formula, symmetry, system, theory, remark, RPBE adsorption energy of CO [eV]
Pt5Al3, #55, -, RPBE, −1.44 eV on another face, -1.21
ZrTa2C3, #164, "(01-12) facet, slab: large", RPBE, -, -0.596